We ran rev-vdW-DF2 on RuO/RuSi(110) (CsCl-type, Ru/Si-terminated) and found that its d_min(Ru–Si), adsorbate Ru to surface Si is 2.35 Å, its minimum Ru(ads)-Ru(surf) bond distance is 2.47 Å and its r(Ru–O) within the adsorbate is 1.69 Å.